LAK on r2SCAN geometries predicts that an O atom (bonded to 2 Ga and 2 Zn; 2.69 Å from the defect) at an O vacancy holding two H (charge 0; as two H on metals; the missing O was bonded to 2 In, 1 Ga and 1 Zn; nearest metals Ga at 2.1 Å, In at 2.2 Å, Zn at 2.3 Å, In at 2.5 Å and Zn at 3.2 Å) in amorphous InGaZnO4 (remark: such values missed their lab check; a learned potential made the glass) has a quadrupole coupling C_Q of ¹⁷O of 2.71 MHz.